| Formula | Symmetry | Case | Functional | Remark | Result |
|---|---|---|---|---|---|
| MgZnSe2 | Pmn21 | (100) surface, 8.2 Å film | r²SCAN+D3(BJ) | - | ionization energy 6.3 eV |
| Mg2Pd3Zn | P4/mmm | - | r²SCAN | - | lattice constant a 2.991 Å; lattice parameter c 10.12 Å; density ρ 7.949 g/cm³; mean NN distance 2.683 Å; shortest interatomic distance 2.633 Å |
| Sc5Pd2As | Fmmm | neutral scandium self-interstitial, vs. pure elements, 32 atoms/cell | rMS-RPBEl | doubtful: it includes the strain energy of another functional's geometry | formation energy E_f 3.5 eV |
| CsC2O2 | C2/m | neutral H interstitial, 40-atom cell | WC | - | calculated gap between the highest occupied and lowest unoccupied levels 0.869 eV |
| LaZrNO2 | Pnma | - | HSE06 | - | lattice constant a 5.762 Å; b-axis lattice constant 8.470 Å; lattice parameter c 5.726 Å |
| HfVSi2O7 | C2 | substitutional nitrogen impurity at the oxygen site (site 1 of 4), 1/21 substitution | r²SCAN+D3(BJ)-ATM | - | energy of substitution 3.5 eV |
| ZrTiSi | P31m | substitutional gallium impurity at the silicon site (next to 6 Ti and 3 Zr), 1/9 substitution | LDA | doubtful: it includes the strain energy of another functional's geometry | energy of substitution 1.4 eV |
| YScAg4 | Cmmm | (100) face, slab thickness = 5.1 Å | PBEsol | - | DOS within ~0.2 eV of E_F 0.910 states/eV per atom |
| BaRhPtIn2 | P4/nmm | (100) face, slab thickness = 9.3 Å | HSE06 | - | E_vac − E_F 3.4 eV |
| ScAlO3 | P2_1/m | - | rigid-ion Morse (force field) | - | lowest Γ-point phonon frequency excluding acoustic modes (imaginary reported as negative) 130.0 cm-1 |
| Sr2CuWO6 | I4/m | (100) face, slab thickness = 5.4 Å | r²SCAN | - | ionization energy 5.2 eV |
| CoPdNi3 | R3m | - | PBEsol | - | cell volume per atom 11 Å^3/atom |
| Cd5HgSeTe5 | P3m1 | substitutional antimony impurity at the mercury site, 1/4 substitution | r²SCAN | doubtful | energy of substitution 1.7 eV |
| ScCoZn | P31m | neutral hydrogen interstitial defect, vs. pure elements, 27 atoms/cell | SevenNet-0 (machine-learned potential) | doubtful: it relaxed to a cell whose proportions differ from the given one's by over 8% | formation energy E_f -0.5 eV |
| K5LiSb2 | R-3m | - | HSE06 | - | electron effective mass 0.16 m₀ |
| Ca4La | R-3m | neutral lanthanum vacancy defect, supercell size: 35 atoms | r²SCAN | - | mean outward relaxation of the nearest neighbours around the defect 0.087 Å; maximum host-atom displacement 0.237 Å |
| TaNb8 | I4/mmm | neutral niobium vacancy defect (next to 8 Nb), supercell size: 27 atoms | PBEsol | - | DOS within ~0.4 eV of E_F 1.317 states/eV per atom |
| Cr3Si | Pm-3n | substitutional sodium impurity at the chromium site, 1/24 substitution | r²SCAN | doubtful | DOS within ~0.4 eV of E_F 0.647 states/eV per atom; spin polarisation near the Fermi level 3.88 %; net μ_spin per cell 1.078 Bohr magnetons; largest local magnetic moment (spin contribution) 1.736 Bohr magnetons |
| Pb3Cd3S5Se | P1 | - | DD-RSH-CAM | - | calculated largest gap near E_F 1.621 eV; calculated gap between the highest occupied and lowest unoccupied levels 1.621 eV |
| Ta3Nb2VC6 | C2/m | - | TM | - | DOS within ~0.4 eV of E_F 0.398 states/eV per atom |
| Zr2Al3 | P4/m | - | PBEsol | - | DOS within ~0.2 eV of E_F 0.517 states/eV per atom |
| Al2NP | Pmc2_1 | substitutional arsenic impurity at the nitrogen site, 1/16 substitution | r²SCAN | doubtful | energy of substitution 2.3 eV |
| InCrO3 | R-3 | (10-11) surface, 8.6 Å film | PBEsol | - | ionization energy 4.7 eV |
| RuCo2Ni | P3m1 | neutral ruthenium-on-cobalt antisite defect (next to 9 Co and 3 Ru), vs. pure elements, 36 atoms/cell | PBEsol | - | formation energy E_f 0.1 eV |